Computed values

- monoclinic gallium oxide: HSE06 computed direct band gap 4.20 eV, computed Eg (with SOC) 4.18 eV [experimental value: smallest direct gap 4.76 eV (β, monoclinic), band gap 4.8 eV]
- BiCa2Sn2 in P4/mbm: r²SCAN+rVV10 computed energy gap 0.00 eV
- K3Pb2RbZn2 in Pm: r²SCAN shifted to the HSE06 gap computed absorption onset relative to the band gap 0.35 eV, E_onset (direct absorption, α = 10/μm) 1.56 eV, α at 589 nm (direct transitions only) 59 per μm, ideal solar conversion efficiency of a 0.5 micron thick PV cell without phonon-assisted absorption 10.1 %
- Ca3Ni6Pd2Pt in R-3m: r²SCAN 3d-projected local density of states at the Fermi level per eV per calcium atom 0.13, 3d-projected local density of states at the Fermi level per eV per nickel atom 0.76, 4d-projected local density of states at the Fermi level per eV per palladium atom 0.25, 5d-projected local density of states at the Fermi level per eV per platinum atom 0.20
- CeCl6NaSn in P-31c: r²SCAN+U magnetization 0.044 T
- Ca2GaSi2 in C2/m: r²SCAN Si–Si nearest-neighbor distance 2.30 Å, first-neighbor distance r(Ga–Si) 2.45 Å, first-neighbor distance r(Ca–Si) 2.98 Å
- O19Sr8V6 in C2: r²SCAN+U stiffness matrix element C46 -2.3 GPa
- Ba2NRh2Sn2 in C2/m: r²SCAN stiffness matrix element C44 25.2 GPa, stiffness matrix element C55 23.0 GPa, stiffness matrix element C66 25.7 GPa, stiffness matrix element C15 -6.0 GPa, stiffness matrix element C25 5.5 GPa, stiffness matrix element C35 0.8 GPa
- CGeV2 in R3m: r²SCAN stiffness matrix element C11 321 GPa, stiffness matrix element C12 124 GPa, stiffness matrix element C13 149 GPa, stiffness matrix element C33 322 GPa, stiffness matrix element C44 149 GPa, stiffness matrix element C14 -19.9 GPa
- α-dicobalt silicide: r²SCAN K0 237 GPa
- C4H11NO2S in Pmn2_1: r²SCAN+rVV10 conduction-band effective mass along a 0.61 m₀, c-axis electron effective mass 1.1 m₀, electron effective mass along [010] 2.8 m₀
- La4Ni in I4/m: r²SCAN first-neighbor distance r(La–Ni) 3.04 Å